DFT results

α-aluminum oxide (R-3c), F_O-Ge_Al pair, charge -1, spin 1/2, about C1 symmetry, nucleus: O with 4 Al at 1.87 to 1.99 Å, 2.86 Å from the atom with the most spin; DFT-HSE06 (remark: this charge is never the stable one); ¹⁷O isotropic hyperfine coupling constant -41.6 MHz; anisotropic part b of the ¹⁷O hyperfine interaction (A∥ = a_iso + 2b) -4.10 MHz; eQV_zz/h at the ¹⁷O nucleus 2.26 MHz; quadrupole asymmetry parameter 0.40; net spin within the atom's Voronoi cell 0.042 electrons; s contribution to the site's PAW-sphere spin magnetisation 0.004 electrons
monoclinic hafnia (P21/c), In_Hf-Ta_Hf pair, charge -1, spin 1/2, about C1 symmetry, nucleus: O with 1 Ta at 2.02 Å and 2 Hf at 2.07 to 2.12 Å, 2.02 Å from the atom with the most spin; DD-PBE0 on HSE06 geometries; ¹⁷O isotropic hyperfine coupling constant 3.96 MHz; anisotropic part b of the ¹⁷O hyperfine interaction (A∥ = a_iso + 2b) -2.92 MHz; eQV_zz/h at the ¹⁷O nucleus -1.55 MHz; net spin within the atom's Voronoi cell 0.029 electrons